Mn₂SnP₃O₁₂ (#167) by r²SCAN+U => plasma frequency 0.77 eV, √⟨v_F²⟩ 1.46 ×10⁵ m/s, resistivity–mean free path product (ρλ) 127 ×10⁻¹⁶ Ω m², lowest Drude plasma frequency 0.66 eV, ħω_p (max) 0.83 eV, ρλ product along the best axis 113 ×10⁻¹⁶ Ω m²
NiCo (#62) by r²SCAN => plasma frequency 6.71 eV, √⟨v_F²⟩ 5.31 ×10⁵ m/s, resistivity–mean free path product (ρλ) 7.37 ×10⁻¹⁶ Ω m², lowest Drude plasma frequency 6.59 eV, ħω_p (max) 6.85 eV, ρλ product along the best axis 6.95 ×10⁻¹⁶ Ω m²
Ga₇PtLa₂ (#115) by r²SCAN => plasma frequency 3.47 eV, √⟨v_F²⟩ 4.89 ×10⁵ m/s, resistivity–mean free path product (ρλ) 21.9 ×10⁻¹⁶ Ω m², lowest Drude plasma frequency 2.57 eV, ħω_p (max) 3.84 eV, ρλ product along the best axis 18.0 ×10⁻¹⁶ Ω m²
Y2Pt4SnSi3 (P-4m2) by r²SCAN => plasma frequency 5.01 eV, √⟨v_F²⟩ 5.84 ×10⁵ m/s, resistivity–mean free path product (ρλ) 11.9 ×10⁻¹⁶ Ω m², lowest Drude plasma frequency 4.75 eV, ħω_p (max) 5.14 eV, ρλ product along the best axis 11.0 ×10⁻¹⁶ Ω m²
Sn₃InZr₁₂ (#123) by r²SCAN => plasma frequency 3.27 eV, √⟨v_F²⟩ 3.40 ×10⁵ m/s, resistivity–mean free path product (ρλ) 17.1 ×10⁻¹⁶ Ω m², lowest Drude plasma frequency 3.11 eV, ħω_p (max) 3.35 eV, ρλ product along the best axis 16.2 ×10⁻¹⁶ Ω m²
BiAu₃ (#166) by r²SCAN => plasma frequency 3.61 eV, √⟨v_F²⟩ 5.41 ×10⁵ m/s, resistivity–mean free path product (ρλ) 21.7 ×10⁻¹⁶ Ω m², lowest Drude plasma frequency 3.46 eV, ħω_p (max) 3.91 eV, ρλ product along the best axis 19.5 ×10⁻¹⁶ Ω m²
HfNbNiGe2 (C2/m) by r²SCAN => plasma frequency 2.46 eV, √⟨v_F²⟩ 2.82 ×10⁵ m/s, resistivity–mean free path product (ρλ) 25.1 ×10⁻¹⁶ Ω m², lowest Drude plasma frequency 2.16 eV, ħω_p (max) 2.81 eV, ρλ product along the best axis 18.7 ×10⁻¹⁶ Ω m²
FeMn₂O₅ (#63) by r²SCAN+U => plasma frequency 2.19 eV, √⟨v_F²⟩ 4.01 ×10⁵ m/s, resistivity–mean free path product (ρλ) 42.8 ×10⁻¹⁶ Ω m², lowest Drude plasma frequency 0.45 eV, ħω_p (max) 3.70 eV, ρλ product along the best axis 15.1 ×10⁻¹⁶ Ω m²
Cu₃Pt₃Mn₂ (#47) by r²SCAN => plasma frequency 4.31 eV, √⟨v_F²⟩ 6.40 ×10⁵ m/s, resistivity–mean free path product (ρλ) 17.7 ×10⁻¹⁶ Ω m², lowest Drude plasma frequency 3.22 eV, ħω_p (max) 4.98 eV, ρλ product along the best axis 13.8 ×10⁻¹⁶ Ω m²
GaFe₂Sr₃O₉ (#164) by r²SCAN+U => plasma frequency 1.77 eV, √⟨v_F²⟩ 2.32 ×10⁵ m/s, resistivity–mean free path product (ρλ) 42.7 ×10⁻¹⁶ Ω m², lowest Drude plasma frequency 1.48 eV, ħω_p (max) 1.90 eV, ρλ product along the best axis 38.1 ×10⁻¹⁶ Ω m²
AuY₃O (#63) by r²SCAN => plasma frequency 2.46 eV, √⟨v_F²⟩ 2.46 ×10⁵ m/s, resistivity–mean free path product (ρλ) 22.0 ×10⁻¹⁶ Ω m², lowest Drude plasma frequency 1.33 eV, ħω_p (max) 2.99 eV, ρλ product along the best axis 15.6 ×10⁻¹⁶ Ω m²
Ag₂AcGe₂ (#139) by r²SCAN => plasma frequency 4.41 eV, √⟨v_F²⟩ 8.01 ×10⁵ m/s, resistivity–mean free path product (ρλ) 21.0 ×10⁻¹⁶ Ω m², lowest Drude plasma frequency 4.31 eV, ħω_p (max) 4.46 eV, ρλ product along the best axis 19.4 ×10⁻¹⁶ Ω m²
AlGaFe (#107) by r²SCAN => plasma frequency 0.97 eV, √⟨v_F²⟩ 4.01 ×10⁵ m/s, resistivity–mean free path product (ρλ) 232 ×10⁻¹⁶ Ω m², lowest Drude plasma frequency 0.81 eV, ħω_p (max) 1.04 eV, ρλ product along the best axis 217 ×10⁻¹⁶ Ω m²
MgNi6Al3 (P21/m) by r²SCAN => plasma frequency 3.53 eV, √⟨v_F²⟩ 3.27 ×10⁵ m/s, resistivity–mean free path product (ρλ) 14.4 ×10⁻¹⁶ Ω m², lowest Drude plasma frequency 2.58 eV, ħω_p (max) 4.13 eV, ρλ product along the best axis 11.5 ×10⁻¹⁶ Ω m²
Ru2B3 (P63/mmc) by r²SCAN => plasma frequency 4.90 eV, √⟨v_F²⟩ 6.78 ×10⁵ m/s, resistivity–mean free path product (ρλ) 14.7 ×10⁻¹⁶ Ω m², lowest Drude plasma frequency 4.26 eV, ħω_p (max) 5.19 eV, ρλ product along the best axis 13.2 ×10⁻¹⁶ Ω m²
CuNiZr₄P₂ (#6) by r²SCAN => plasma frequency 3.15 eV, √⟨v_F²⟩ 3.13 ×10⁵ m/s, resistivity–mean free path product (ρλ) 16.8 ×10⁻¹⁶ Ω m², lowest Drude plasma frequency 2.00 eV, ħω_p (max) 4.42 eV, ρλ product along the best axis 9.15 ×10⁻¹⁶ Ω m²